| Crystal | Case | Theory | Remark | Result |
|---|---|---|---|---|
| bare aluminum (111) substrate | band of the C-C stretch of CH bonded to two C (the 2nd highest in wavenumber of 4 such; 2 modes per cell) at the reacting site after the step RuCp2 → Ru(C5H5)* + C5H5*, 1.1 nm² per periodic cell | rev-vdW-DF2 | such values missed their lab check in r2SCAN+rVV10; the product may have lower forms | intensity-weighted harmonic frequency ΣI_iω_i/ΣI_i 1337 cm^-1 |
| F-terminated α-Al2O3(0001) (10.2 F/nm²) | ligand transfer F* + Al(CH3)3 → CH3* + AlF(CH3)2, which hands CH3 to a top Al atom (originally bonded to 2 O and 2 F), 1.37 nm² slab cell | rev-vdW-DF2//r2SCAN+rVV10 | not checked against measurements; the starting site has a lower form | ΔE of the deepest bound state found vs. the separated reactants -2.20 eV; reaction energy from the deepest bound state found to the separated products 1.72 eV |
| a-InGaZnO4 terminated by OH at an areal density of 6.9 nm⁻² | band of the rock of CH3 bonded to C (the 2nd highest in wavenumber of 4 such; one mode per cell) at the reacting site before the step O-AlMe(OiPr)* + H2O → O-Al(OH)(OiPr)* + CH4 (earlier: AlMe2(OiPr) monomer binds at O-H and loses Me as CH4), 1.2 nm² per periodic cell | r2SCAN+rVV10 | not checked against measurements; one small patch, and a learned potential made the glass | out-of-plane IR intensity per cell 19 km/mol |
| substitutionally doped 2H-MoSe2 (P63/mmc, O on Se, site fraction 6.25%, N_O = 2.0×10²¹ cm⁻³) | bulk layered compound, periodic impurities in the neutral charge state, lattice vectors from r2SCAN+rVV10 before doping, SOC off | LAK on r2SCAN+rVV10 geometries | not checked against measurements | doping-induced shift of the lowest level of the split conduction band edge 0.064 eV; spectral weight of the lowest level formed by splitting of the conduction band edge Ec 61 %; change in energy on doping of the second-lowest level arising from the conduction band edge splitting 0.122 eV; unfolded spectral weight of the second-lowest component of the split conduction band minimum 9 %; ΔE on doping (3rd-lowest sublevel of the split CB edge) 0.242 eV; spectral weight of the third-lowest split conduction-band-edge level 17 % |
| reaction Ni(tmeda)* → Ni* + tmeda* on Si-terminated NiSi2(111) precovered with 15.6 Ni per nm² | 1.15 nm² cell, tmeda: tetramethylethylenediamine | rev-vdW-DF2 | this method puts whole depositions too far uphill | reaction energy with each species adsorbed separately -0.06 eV |
| 4H-SiC | substitutional Sc impurity at the Si site complexed with a substitutional O impurity at the C site (Sc_Si–O_C), 4H polytype, charge -1, on the C site with 4 Si at 1.88 to 1.90 Å and the Si site with 4 C at 1.88 to 1.89 Å, atom: O with 2 Si at 1.67 to 1.68 Å and 1 Sc at 2.11 Å, part of the defect | PBEsol ΔSCF on r2SCAN geometries | such values missed their lab check | O 1s core-level binding energy shift relative to substitutional O on the C site in charge state +2 -2.66 eV |
| (001)-oriented monoclinic HfO2 after surface hydroxylation (7.6 × 10¹⁴ OH/cm² in bridging sites) | surface O atom (bonded to O and 3 Hf; 2.2 Å below the adsorbate-free surface's top heavy atom) beside reacted F2 (split into 2 × F (on Hf)), at a coverage of 0.95/nm² | r2SCAN+rVV10 | other products may be lower | bonded O–O distance 1.48 Å; shortest O–Hf bond 2.22 Å; d_max(O–Hf) 2.49 Å |
| SiH2Cl2* dissociation into SiHCl2* and H* on the Si-terminated (112) surface of tetragonal WSi2 with 14.5 preadsorbed O atoms per nm² | slab cell with a surface area of 1.24 nm² | r2SCAN+rVV10//rev-vdW-DF2 | the same calculation in rev-vdW-DF2 missed its lab check on clean surfaces' barriers; the surface itself rearranges; it may split as it lands; the layer has a lower arrangement that the search missed; the barrier may be too high, as the path starts above the reactants' lowest state; the layer rearranges into a higher form than its reference, and a lower one may exist; may include a further rebuilding of the surface | activation energy from the adsorbed reactant 2.82 eV |